Computed values

DFT-PBEsol gives a (112̄0)-oriented surface of In₂NP [P3m1] (7.6 Å thick film) an electron affinity (EA) of 4.60 eV.